Computed values

VASP (PBEsol) run on B-doped diamond (C) with a dopant concentration of 10^19 cm⁻³, annealed at 600 °C after growth at 1700 °C and a hydrogen pressure of 10^−1 bar (remark: hydrogen from H2 or its compound with the anion, whichever gives it the lower chemical potential; an upper limit) finished: log10 of the compensating charge per cm³ = 12
GGA-PBEsol run on TiC on 1.2 nm HfO2 and 0.4 nm SiO2, oxygen plane with 3 C, contact plane with 4 Ta finished: work of separation = 8.45 J/m²
Our DFT code (r²SCAN) run on GaSb, doped with 10^20.28 cm⁻³ Zn, grown at 700 °C with anion share 0.85 and 10^−0.5 bar of hydrogen, annealed at 550 °C finished: log10 of the holes per cm³ = 20.28, log10 of the compensating charge per cm³ = 16.02, log10 of the solubility per cm³ = 20.81, supersaturation = -0.433 eV
r²SCAN+rVV10 run on Ba2AuO2Br(110) surface (Immm) finished: surface energy = 0.7 J/m²
NEVPT2 run on Zn2ThSi4O12 (P4/nbm) finished: energy of Ni²⁺'s ³T2 band = 0.75 eV, energy of Ni²⁺'s ³T1(F) band = 1.38 eV, energy of Ni²⁺'s ³T1(P) band = 3.09 eV
r²SCAN+rVV10 run on UTaO5F (P-1) finished: density = 7.44 g/cm³, cohesive energy = 6.92 eV/atom
r²SCAN run on MgNiGa2 (Cmcm) finished: density = 6.06 g/cm³, energy above competing phases = -11 meV/atom, cohesive energy = 3.35 eV/atom, states at Fermi level = 0.33 per eV per atom
r²SCAN run on VMn2CoSb2 (P-4m2) finished: density = 7.20 g/cm³, energy above competing phases = 68 meV/atom, cohesive energy = 3.66 eV/atom, states at Fermi level = 0.45 per eV per atom